Task: estimate the HSE06 ΔSCF on r2SCAN+rVV10 geometries result for a surface Al atom (bonded to 3 O, and to C of the adsorbate; 0.8 Å below the adsorbate-free surface's top heavy atom) beside intact adsorbed CF2 on amorphous Al₂O₃ with 7.2 OH groups/nm² (at a coverage of 0.90/nm²) (remark: its lab check passed, but had no case like this; one small patch, and a learned potential made the glass; the surface is metastable, as it has a lower form; its calibration, in a metal, may not carry over; at best metastable, as a reacted form is lower; a bond of the surface opens).
Answer: core-level Al 2p3/2 binding energy (from the vacuum level of the adsorbate-free surface, calibrated to one measured line) 78.79 eV